Computed values

| Crystal | System | Method | Remark | Result |
|---|---|---|---|---|
| alpha-AlF₃ (01-12), 5-fold coordinated site | ligand transfer F* + NbCl5 → Cl* + NbFCl4, which hands Cl to a top Al atom (originally bonded to 5 F), 1.92 nm² slab cell | r2SCAN+rVV10 | this method missed its lab check on barriers; no saddle was found; the ligand ends on another atom | activation energy from the adsorbed state 1.86 eV |
| Si₂N₂O (amorphous, surface groups per nm²: 1.7 NH₂, 3.4 OH, 3.4 NH) | etch step (*N)(*O)2Si(NH2) + HF(g) + H2O(g) → (*N)(*O)2SiF + H2O(g) + NH3(g) (HF replacing NH2, with H2O as the proton's relay), reacting Si: initial d(Si-O) = 1.63, 1.64 Å, d(Si-N) = 1.71, 1.72 Å, 1.71 Å bond broken, 1.18 nm² supercell | r2SCAN+rVV10 | this method missed its lab check on barriers; its edge-sharing tetrahedra may be unusually reactive; one patch of a glass that a learned potential made; one site of one small amorphous model; the surface is metastable, as it has a lower form | activation energy from the adsorbed state 0.65 eV |
| otherwise H-covered 4H-SiC(000-1) | reaction H2O(g) → OH* + H* (dissociative adsorption) at two neighbouring top atoms (bare C and bare C), 0.98 nm² cell | HSE06-D3(BJ)//r2SCAN+rVV10 | r2SCAN+rVV10 missed its lab check on barriers; a lower path may exist; a spin crossing wasn't calculated | activation energy from the adsorbed state 0.83 eV; ΔE‡ measured from the infinitely separated reactants 0.52 eV; reverse activation energy 3.36 eV |
| GaF₃(01-12) at its fivefold site | ligand transfer F* + SiHCl(CH3)2 → H* + SiFCl(CH3)2, which hands H to a top Ga atom (originally bonded to 5 F), 2.01 nm² slab cell | ωB97M-V//r2SCAN+rVV10 | r2SCAN+rVV10 missed its lab check on barriers; a lower path may exist | activation energy from the adsorbed state 0.85 eV; relative energy of the transition state, with the separated reactants as zero -0.25 eV; backward barrier from the adsorbed product state 0.75 eV |
| α-Al₂O₃(0001) bearing 15.3 bridging OH per nm² (hydroxylated) | reaction O-H* + SiMeCl3 → O-SiMeCl2* + HCl (first ligand exchange), A_cell = 1.37 nm² | rev-vdW-DF2//r2SCAN+rVV10 | r2SCAN+rVV10 missed its lab check on barriers | activation energy from the adsorbed state 1.00 eV; energy of the activated complex with the isolated reactants taken as zero 0.52 eV; overall kinetic barrier (largest E_later − E_earlier over all pairs of states, counting desorption) 1.00 eV |
| clean Si(111)-2×2 with adatoms | reaction Si3H8(g) → Si2H5* + SiH3* (dissociative adsorption; Si2H5 goes to the Si adatom and SiH3 to the Si rest atom) at an adatom and the nearest rest atom (bare Si and bare Si), 1.54 nm² cell | RPBE//r2SCAN+rVV10 | r2SCAN+rVV10 missed its lab check on barriers | activation energy from the adsorbed state 0.37 eV; energy of the activated complex with the isolated reactants taken as zero 0.60 eV; reverse activation energy 2.01 eV; effective barrier (largest climb from any state to a later one along the reaction path) 0.60 eV |
| WO₃(001) (monoclinic phase, bare surface) | etch step F2(g) → F (on 1 O) + F (on 1 W) (F2 breaking its F-F bond), 1.08 nm² slab cell | rev-vdW-DF2//r2SCAN+rVV10 | not checked against measurements; a lower path may exist | activation energy from the adsorbed state -0.01 eV; relative energy of the transition state, with the separated reactants as zero -0.22 eV; reverse activation energy 1.11 eV; overall activation energy, taken as the largest climb from any state to a later one 0.00 eV |
| β-Si3N4(0001) with 6.0 NH2 and 6.0 NH per nm² | reaction N-H* + N-InMe2* → (N)2InMe* + CH4 (later ligand exchange; following N-H* + InMe3 → N-InMe2* + CH4; the grafted In is bonded to one N and two NH2 of the surface), 1.50 nm² cell | HSE06-D3(BJ)//r2SCAN+rVV10 with a ωB97M-V cluster correction | r2SCAN+rVV10 missed its lab check on barriers | activation energy 1.53 eV; backward activation energy from the adsorbed product complex 1.84 eV |
| α-cristobalite SiO₂(101) with 4.9 OCH₃ per nm² | etch step (*O)3Si(OCH3) + HF(g) + HF(g) → (*O)2SiF(OCH3) + *OH + HF(g) (HF breaking the Si-O back bond, with a second HF as the proton's relay), A_cell = 1.63 nm² | HSE06-D3(BJ)//r2SCAN+rVV10 | r2SCAN+rVV10 missed its lab check on barriers | activation energy from the adsorbed state 1.32 eV; transition-state energy minus the sum of the isolated reactant energies 0.40 eV; backward barrier from the surface-bound products 0.26 eV |
| H-terminated AlN(0001) apart from the reaction site | reaction C2H5* → H* + C2H4(g) (β-hydride elimination; the group's β H atom goes to a surface Al atom that is two bonds from its site) at two neighbouring top atoms (Al-C2H5 and Al-H), H on 3 of every 4 surface atoms, 1.00 nm² slab cell | HSE06-D3(BJ)//r2SCAN+rVV10 | not checked against measurements | activation barrier 1.04 eV; backward barrier from the adsorbed products 0.01 eV; overall kinetic barrier for reaction and desorption (largest cumulative climb between any state and a later one) 2.24 eV |
| GaN(10-10), with one OH on each top Ga and one H on each top N | etch step *Ga + *OH + HF(g) + NH3(g) → *Ga-F + H2O(g) + NH3(g) (HF turning OH into H2O, with NH3 as the proton's relay), 0.99 nm² cell | rev-vdW-DF2//r2SCAN+rVV10 | not checked against measurements; a higher saddle may lie on the way; the saddle covers only a later part of the step | kinetic barrier from the starting point of the reaction pathway 0.37 eV; transition-state energy minus the sum of the isolated reactant energies -1.11 eV; overall barrier height (greatest energy of any state above any preceding one, desorption steps included) 1.25 eV |
| H-terminated Ge(001)-(2×1) | reaction Si3H8(g) + H* → SiH3* + Si2H6(g) (exchange with a surface group; the two bonds swap partners) at a surface Sn atom next to Ge, in-plane supercell area 2.56 nm² | HSE06-D3(BJ)//r2SCAN+rVV10 | not checked against measurements | activation energy from the adsorbed state 1.86 eV; ΔE‡ measured from the infinitely separated reactants 1.19 eV; backward barrier from the adsorbed products 2.11 eV; overall kinetic barrier for reaction and desorption (largest cumulative climb between any state and a later one) 1.86 eV |